Calculated properties

Formula; Space group; Case; Theory; Remark; Result
CaO3Sr2(01-13) slab; P-3m1; -; r²SCAN+rVV10; -; surface energy per unit area 0.9 J/m²
CuGa3O6; Cm; (100) surface; r²SCAN+U; may be polar; surface energy per unit area 0.8 J/m²
As8GeTi9; P-6m2; -; r²SCAN+rVV10; -; magnetic moment per atom 0.0 μ_B/atom
AuCa2N; R-3m; -; r²SCANh; -; enthalpy of formation -0.9 eV per atom
AlInO3; C2/m; H_i; derived from HSE06, and from a hydrogen-like model (on r²SCAN's band mass), and from the study of a defect (r²SCAN, against HSE06's band edges); -; energy of formation of singly positively charged hydrogen with the Fermi energy at the hydrogen donor level 1.96 eV
N9SrY2Zr6; C2/m; -; r2SCAN; -; average volume per atom 13 Å³ per atom
Li3LuO3; P21/m; -; r2SCAN; -; electronic contribution to the dielectric constant from r2SCAN 3.33
Ge2Ir12Ta3; Cm; -; r2SCAN; with spin-orbit coupling; E_compound − E_competing phases 72 meV per atom